Computed values

Within rev-vdW-DF2//r2SCAN+rVV10, the reaction Hf(NO3)4 → HfN4O12* (with its ring open) at a full inhibitor layer of acetic acid (bound by AcOH → C2H3O2* + ½ H2; 7.4 per nm²) on clean (110) facet of W (1.48 nm² cell) (remark: not checked against measurements; a higher saddle may lie on the way; an unconfirmed saddle; its electronic state is in doubt; other bonds change too; the inhibitors move aside, over an unknown barrier) is found to have a transition-state energy (relative to the separated reactants) of -0.30 eV.

Within rev-vdW-DF2//r2SCAN+rVV10, the reaction MoCl5 → MoCl4* + Cl* at a full inhibitor layer of butanethiol (bound by BuSH → C4H9S* + ½ H2; 5.6 per nm²), less one molecule per cell, on TiN(100) (clean surface) (1.78 nm² cell) (remark: not checked against measurements; other bonds change too; the inhibitors move aside, over an unknown barrier; the reference layer relaxed to a lower form; the top may be a constrained point on the way into the layer) is found to have a transition-state energy (relative to the separated reactants) of 0.52 eV and a shift of the transition-state energy by the inhibitor (inhibited less uninhibited surface, each at its best site) of 5.35 eV.

Within r2SCAN+rVV10, the reaction Ru(tmm)(CO)3 → Ru(tmm)(CO)2* + CO (Ru(tmm)(CO)3 = tricarbonyl(trimethylenemethane)ruthenium) at a full inhibitor layer of butanoic acid (bound by nPrCOOH + OH* → C4H7O2* + H2O; 3.4 per nm²), less one molecule per cell, on amorphous SiO2 with 4.1 OH per nm² (1.45 nm² cell) (remark: not checked against measurements; an unconfirmed saddle; one patch of a glass that a learned potential made; the slab has a lower form) is found to have a transition-state energy (relative to the separated reactants) of 1.10 eV, an activation barrier (from the adsorbed state) of 1.73 eV and a shift of the transition-state energy by the inhibitor (inhibited less uninhibited surface, each at its best site) of 0.07 eV.

The reaction Hf(NMe2)4 → Hf(NMe2)3* + NMe2* (Hf(NMe2)4 = tetrakis(dimethylamido)hafnium) at a full inhibitor layer of methoxytrimethylsilane (bound by SiMe3(OMe) → SiC4H11O* + ½ H2; 2.5 per nm²), less one molecule per cell, on clean (0001) facet of Ru (1.57 nm² cell) was studied in r2SCAN+rVV10 (remark: not checked against measurements; from a constrained structure, not a true saddle), where its transition-state energy (relative to the separated reactants) equals -1.33 eV, its activation barrier (from the adsorbed state) equals 0.34 eV and its shift of the transition-state energy by the inhibitor (inhibited less uninhibited surface, each at its best site) equals 1.87 eV.

Within ωB97M-V//r2SCAN+rVV10, the reaction N-H* + HfCp(NMe2)3 → N-Hf(C5H5)(NMe2)2* + HNMe2 (HfCp(NMe2)3 = (cyclopentadienyl)tris(dimethylamido)hafnium) at a full inhibitor layer of acetylacetone (enol) (bound by Hacac + NH2* → C5H7O2* + NH3; 3.4 per nm²), less one molecule per cell, on amorphous Si3N4 film surface with NH2 and NH site densities of 4.3 and 4.3 nm⁻², respectively (1.16 nm² cell) (remark: not checked against measurements; from a constrained structure, not a true saddle; its edge-sharing tetrahedra may be unusually reactive; one patch of a glass that a learned potential made; the slab has a lower form) is found to have a transition-state energy (relative to the separated reactants) of 1.04 eV, an activation barrier (from the adsorbed state) of 2.10 eV and a shift of the transition-state energy by the inhibitor (inhibited less uninhibited surface, each at its best site) of 1.58 eV.

Within HSE06-D3(BJ)//r2SCAN+rVV10, the reaction [C4H9O3P]H* + MoO2Cl2 → [C4H9O3P]MoO2Cl* + HCl at a full inhibitor layer of butylphosphonic acid (bound by BuPO3H2 + OH* → PC4H10O3* + H2O; 3.4 per nm²) on amorphous MoO3 slab with a surface OH density of 4.1 per nm², modeling the native oxide on molybdenum (1.46 nm² cell) (remark: not checked against measurements; from a constrained structure, not a true saddle; one patch of a glass that a learned potential made) is found to have a transition-state energy (relative to the separated reactants) of -0.33 eV and an activation barrier (from the adsorbed state) of 0.38 eV.